Calculations on HfNpK2S4 [P2/m] with r2SCAN yield a nearest neighbours (Hf–S) of 2.60 Å, a nearest neighbours (Np–S) of 2.80 Å and a nearest neighbours (K–S) of 3.08 Å.
With r2SCAN+rVV10, we obtain for VBi2Se4 [C2/m] an electron density of states mass of 0.59 m_e, an effective density of conduction states at 300 K of 1.1e+19 per cm³, a distance to the next conduction band of its spin of 0.02 eV, a distance to the conduction bottom of the other spin of 0.02 eV, a hole mass of 2.7 m_e and a hole density of states mass of 1.5 m_e.
With r2SCAN, we obtain for CoFe4 [I4/m] a wavelength (dip in reflectance) of 390 nm and a reflectance (dip in reflectance) of 49 %.
Calculations on Mo6PCl17 [Imm2] with r2SCAN+U+rVV10 yield a volume of 24 Å³/atom.
Calculations on Al2Zn4Hf3 [C2/m] with r2SCAN yield a states at the Fermi level of 0.37 per eV per atom.
With r2SCAN, we obtain for Hf8C3P2N3 [P-3m1] an interband ε2 (3 eV) of 8.5 and an interband ε2 (5 eV) of 7.3.
Calculations on AgNa4Cl5 [Immm] with r2SCAN yield an electron mass (along b) of 0.44 m_e, an electron mass (along a) of 0.45 m_e and an electron mass (along c) of 0.59 m_e.
Calculations on Co2NiO4 [Imma] with r2SCAN+U yield an elastic constant (C44) of 93.2 GPa, an elastic constant (C55) of 95.4 GPa and an elastic constant (C66) of -0.4 GPa.
With r2SCAN+rVV10, we obtain for Bi2Ag2CaBa [P-3m1] a sunlight absorbed by an opaque piece of 54 %, a daylight through a 10 nm film of 20 %, a width of hyperbolic range of 0.00 eV and a mean interband ε2 from 800 to 2500 nm of 6.9.
Calculations on CaIrZnGa [Cmc21] with r2SCAN yield a field gradient Vzz (Ca) of -3.44 ×10²¹ V/m², a field gradient's asymmetry (Ca) of 0.86, a quadrupole coupling size (Ca) of 3.39 MHz, a highest NQR line (Ca) of 0.669 MHz, a field gradient Vzz (Zn) of 4.76 ×10²¹ V/m² and a field gradient's asymmetry (Zn) of 0.35.
Calculations on ZnPd4Y2Ge3 [P-4m2] with r2SCAN yield a plasma frequency of 4.44 eV, a rms Fermi velocity of 5.51 ×10⁵ m/s, a resistivity times mean free path of 14.2 ×10⁻¹⁶ Ω m², a lowest plasma frequency of 3.37 eV, a highest plasma frequency of 4.89 eV and a resistivity times mean free path along best axis of 11.5 ×10⁻¹⁶ Ω m².
With r2SCAN, we obtain for Cu2PtMg [I-4m2] a volume of 14 Å³/atom.